the gas-phase dissociation ZrCl4(OMe2)⁻ → ZrCl4⁻ + Me2O | ωB97M-V//ωB97X-D3(BJ) (remark: not checked against measurements) | dissociation energy at 0 K 0.46 eV
gas-phase dissociation Zr(NMe2)2(OH)⁺ → Zr(NMe2)2⁺ + OH | ωB97M-V//ωB97X-D3(BJ) (remark: not checked against measurements) | dissociation energy at 0 K 5.59 eV
SnClI<sub>2</sub>⁻(g) → SnClI⁻(g) + I(g) | ωB97M-V//ωB97X-D3(BJ) (remark: not checked against measurements) | dissociation energy at 0 K 3.01 eV
gas-phase dissociation TaCl2(NMe2)⁻ → TaCl(NMe2) + Cl⁻ | ωB97M-V//ωB97X-D3(BJ) (remark: not checked against measurements; a ground state's spin is unsure; spin-contaminated) | dissociation energy at 0 K 2.08 eV
dissociation of gas-phase WHCl<sub>2</sub>⁺ into WCl<sub>2</sub>⁺ and H | ωB97M-V//ωB97X-D3(BJ) (remark: not checked against measurements) | dissociation energy at 0 K 2.87 eV
gas-phase dissociation Ga(OAc)3⁺ (rearranged) → Ga(OAc)2 + OAc⁺ (rearranged) | ωB97M-V//ωB97X-D3(BJ) (remark: not checked against measurements) | dissociation energy at 0 K 2.73 eV
gas-phase unimolecular decomposition of the CFBrI cation to CFI + Br⁺ | ωB97M-V//ωB97X-D3(BJ) (remark: not checked against measurements) | dissociation energy at 0 K 5.90 eV
gas-phase dissociation AsCl2(NEt2)⁺ → AsCl(NEt2)⁺ + Cl | ωB97M-V//ωB97X-D3(BJ) (remark: not checked against measurements; the ion is at best metastable) | dissociation energy at 0 K 1.74 eV
removal of a neutral PH<sub>3</sub> fragment from ZrCl<sub>4</sub>(PH<sub>3</sub>)⁺ in vacuum to leave ZrCl<sub>4</sub>⁺ | ωB97M-V//ωB97X-D3(BJ) (remark: not checked against measurements) | dissociation energy at 0 K 1.98 eV
loss of Cl⁻ from gaseous ZrOCl⁻ to give ZrO | ωB97M-V//ωB97X-D3(BJ) (remark: not checked against measurements; spin-contaminated; a ground state's spin is unsure) | dissociation energy at 0 K 2.79 eV
gas-phase dissociation TiEtCl2⁺ → TiEtCl⁺ + Cl | ωB97M-V//ωB97X-D3(BJ) (remark: not checked against measurements) | dissociation energy at 0 K 3.85 eV
the gas-phase dissociation CoCl⁺ → Co + Cl⁺ | ωB97M-V//ωB97X-D3(BJ) (remark: not checked against measurements; the double hybrid and the other functionals disagree) | dissociation energy at 0 K 8.40 eV
gas-phase dissociation MoCp2Me2⁺ → MoCpMe2 + Cp⁺ | ωB97M-V//ωB97X-D3(BJ) (remark: not checked against measurements; a ground state's spin is unsure) | dissociation energy at 0 K 6.12 eV
the gas-phase dissociation nPrSH⁻ (in loosely held pieces) → C2H5 + CH2SH⁻, parent molecule: 1-propanethiol | ωB97M-V//ωB97X-D3(BJ) (remark: not checked against measurements; the ion is at best metastable) | dissociation energy at 0 K 2.27 eV
gas-phase dissociation AuMe(PMe3)⁺ → Au(PMe3)⁺ + CH3 | ωB97M-V//ωB97X-D3(BJ) (remark: not checked against measurements) | dissociation energy at 0 K 1.09 eV
the gas-phase dissociation Mg(NH2)(NEtMe)⁻ → Mg(NEtMe) + NH2⁻ | ωB97M-V//ωB97X-D3(BJ) (remark: not checked against measurements) | dissociation energy at 0 K 3.14 eV
gas-phase dissociation SnEtCl2⁺ → SnCl2⁺ + C2H5 | ωB97M-V//ωB97X-D3(BJ) (remark: not checked against measurements) | dissociation energy at 0 K 3.14 eV
formation of FeOCl⁺ by gas-phase elimination of atomic Cl from the rearranged molecular ion FeOCl<sub>2</sub>⁺ | ωB97M-V//ωB97X-D3(BJ) (remark: not checked against measurements; unsure, as CCSD(T) disagrees) | dissociation energy at 0 K 2.75 eV
the gas-phase dissociation ZrCl2I⁺ → ZrCl2 + I⁺ | ωB97M-V//ωB97X-D3(BJ) (remark: not checked against measurements; includes a large, rough spin-orbit shift) | dissociation energy at 0 K 6.24 eV
gas-phase dissociation tfac⁻ → CH3C(O)CHCCF3 + O⁻, parent molecule: the neutral radical of the trifluoroacetylacetonato ligand | ωB97M-V//ωB97X-D3(BJ) (remark: not checked against measurements) | dissociation energy at 0 K 7.48 eV
gas-phase dissociation Mo(EtCp)2H2⁻ → Mo(EtCp)2H + H⁻ | ωB97M-V//ωB97X-D3(BJ) (remark: not checked against measurements; the ion is at best metastable) | dissociation energy at 0 K 1.50 eV
gas-phase dissociation CH2tBu⁻ → CH3C(CH)(CH3)2 + H⁻, parent molecule: neopentyl radical | ωB97M-V//ωB97X-D3(BJ) (remark: not checked against measurements; a ground state's spin is unsure) | dissociation energy at 0 K 3.98 eV
gas-phase dissociation InBr3(OMe2)⁺ → InBr2(OMe2)⁺ + Br | ωB97M-V//ωB97X-D3(BJ) (remark: not checked against measurements) | dissociation energy at 0 K 0.70 eV
the gas-phase dissociation H3PO4⁺ → HOPO2OH⁺ + H, parent molecule: phosphoric acid | ωB97M-V//ωB97X-D3(BJ) (remark: not checked against measurements) | dissociation energy at 0 K 4.95 eV
dissociation of gas-phase VOBr<sub>2</sub>⁺ into VOBr⁺ and Br | ωB97M-V//ωB97X-D3(BJ) (remark: not checked against measurements; unsure, as CCSD(T) disagrees) | dissociation energy at 0 K 2.10 eV
gas-phase dissociation AlH(OiPr)⁺ → Al(OiPr) + H⁺ | ωB97M-V//ωB97X-D3(BJ) (remark: not checked against measurements) | dissociation energy at 0 K 8.18 eV
the gas-phase dissociation GaMe2(iPr)⁺ → GaMe(iPr) + CH3⁺ | ωB97M-V//ωB97X-D3(BJ) (remark: not checked against measurements) | dissociation energy at 0 K 5.23 eV
YOCl⁻(g) → YCl⁻(g) + O(g) | ωB97M-V//ωB97X-D3(BJ) (remark: not checked against measurements) | dissociation energy at 0 K 7.26 eV
gas-phase dissociation SiEtF3⁺ → SiEtF2⁺ + F | ωB97M-V//ωB97X-D3(BJ) (remark: not checked against measurements) | dissociation energy at 0 K 3.62 eV
gas-phase unimolecular decomposition of the GeCl<sub>3</sub>(NC<sub>4</sub>H<sub>8</sub>) cation to GeCl<sub>2</sub>(NC<sub>4</sub>H<sub>8</sub>) + Cl⁺, ligand: pyrrolidino | ωB97M-V//ωB97X-D3(BJ) (remark: not checked against measurements) | dissociation energy at 0 K 8.64 eV
the gas-phase dissociation TaO(OH)3⁺ → TaO(OH)2 + OH⁺ | ωB97M-V//ωB97X-D3(BJ) (remark: not checked against measurements) | dissociation energy at 0 K 8.42 eV
the gas-phase dissociation SnH2Me2⁻ → SnH2Me⁻ + CH3 | ωB97M-V//ωB97X-D3(BJ) (remark: not checked against measurements; the ion is at best metastable) | dissociation energy at 0 K 0.52 eV